Computed values

rhombohedral Pt3Sr in R-3m, O_{i} (q = 0) center, Sr-rich case, periodic cell with 36 atoms
functional: MS-PBEl
remark: doubtful: it includes the strain energy of another functional's geometry
formation energy E_f: -0.28 eV

Ca2FeSbO6 in P21/c, neutral Fe-on-Ca antisite, 40-atom cell, from the pure elements
functional: DFT (PBEsol)
remark: not the ground state
formation energy E_f: 5.53 eV

cubic CuSc5S8 in F-43m, V_{Sc} (q = 0) center (4-fold site), supercell size: 28 atoms, reference: pure elements
functional: DFT-LDA
remark: doubtful: it includes the strain energy of another functional's geometry
formation energy E_f: 7.19 eV

orthorhombic Pt4ScMgSi2 in Amm2, V_{Pt} (q = 0) center (site 2 of 2), supercell size: 24 atoms, reference: pure elements
functional: optB88-vdW
remark: doubtful: it includes the strain energy of another functional's geometry
formation energy E_f: 1.82 eV

monoclinic Al2ScB3N6 in Cm, V_{B} (q = 0) center (site 2 of 3), supercell size: 36 atoms, reference: pure elements
functional: DFT (r2SCAN)
formation energy E_f: 4.11 eV

trigonal ZrHf5C4N2 in P3m1, C_{N} (q = 0) center (site 1 of 2), supercell size: 48 atoms, reference: pure elements
functional: DFT (r2SCAN)
formation energy E_f: 1.66 eV

ZrTi3N2 in Amm2, neutral Ti vacancy (site 2 of 2), 24-atom cell, from the pure elements
functional: BEEF-vdW
remark: doubtful: it includes the strain energy of another functional's geometry
formation energy E_f: 3.78 eV

La4Pt3Au in Pmm2, neutral Pt-on-La antisite (next to 7 Pt), 32-atom cell, from the pure elements
functional: MACE-MPA-0 (machine-learned potential)
formation energy E_f: 2.12 eV

hexagonal V5P3 in P6_3/mcm, neutral vanadium interstitial, P-rich case, periodic cell with 32 atoms
functional: N12
remark: doubtful: it includes the strain energy of another functional's geometry
formation energy E_f: 3.54 eV

AcZn2VN4 in I-42m, neutral V-on-Ac antisite, 32-atom cell, from the pure elements
functional: PET-OMat-S (machine-learned potential)
remark: doubtful
formation energy E_f: 2.97 eV

CaIrGa3 in I4mm, neutral Ga vacancy (5-fold site), 25-atom cell, from the pure elements
functional: DFT (r2SCAN)
remark: doubtful: it includes the strain energy of another functional's geometry
formation energy E_f: 1.57 eV

rhombohedral Mo4C3 in R3m, V_{Mo} (q = 0) center (site 2 of 4), Mo-rich case, periodic cell with 28 atoms
functional: DFT (PBEsol)
formation energy E_f: 2.48 eV

trigonal ordered Ge0.25Si0.75 in P3m1, V_{Ge} (q = 0) center (site 2 of 2), Ge-rich case, periodic cell with 32 atoms
functional: PET-OMAD-S (machine-learned potential)
formation energy E_f: 3.26 eV

Ba2ScPbO6 in Fm-3m, neutral Sc vacancy, 40-atom cell, from the pure elements
functional: hybrid DFT (HSE06)
remark: doubtful: it includes the strain energy of another functional's geometry
formation energy E_f: 15.85 eV

orthorhombic Pd2PtHf in Cmcm, V_{Pd} (q = 0) center, supercell size: 32 atoms, reference: pure elements
functional: PET-OMAD-S (machine-learned potential)
formation energy E_f: 2.18 eV

monoclinic LuH2O2Cl in P2_1/m, V_{O} (q = 0) center (site 1 of 2), supercell size: 24 atoms, reference: pure elements
functional: r²SCAN+D3(BJ)-ATM
remark: doubtful: it includes the strain energy of another functional's geometry
formation energy E_f: 4.52 eV

Ba2ZrSnO6 in P4/mmm, neutral Sn interstitial, 30-atom cell, from the pure elements
functional: DFT (r2SCAN)
formation energy E_f: 9.49 eV

TaCrGaC in P-6m2, neutral Cr vacancy, 32-atom cell, from the pure elements
functional: DFT (r2SCAN)
formation energy E_f: 2.38 eV

HgZn2S3 in R3, neutral Zn-on-Hg antisite (site 1 of 2), 24-atom cell, from the pure elements
functional: DFT (r2SCAN)
formation energy E_f: -1.63 eV

In4Ga3PAs6 in P1, neutral As interstitial, 28-atom cell, from the pure elements
functional: r²SCAN+D4
remark: doubtful: it includes the strain energy of another functional's geometry
formation energy E_f: 2.78 eV

orthorhombic GaPd2La5 in Fmmm, V_{La} (q = 0) center (14-fold site), supercell size: 32 atoms, reference: pure elements
functional: DFT (PBEsol)
formation energy E_f: 1.11 eV

monoclinic AgGeAsO5 in C2/c, V_{O} (q = 0) center (site 2 of 3), supercell size: 32 atoms, reference: pure elements
functional: DFT (PBEsol)
formation energy E_f: 1.82 eV

rhombohedral In2Cd2O5 in R3m, V_{O} (q = 0) center (site 4 of 5), supercell size: 36 atoms, reference: pure elements
functional: DFT-LDA
remark: doubtful: it includes the strain energy of another functional's geometry
formation energy E_f: 2.77 eV

Mg2YPd4Zn in R-3m, neutral Y-on-Mg antisite, 32-atom cell, from the pure elements
functional: DFT (r2SCAN)
formation energy E_f: -0.30 eV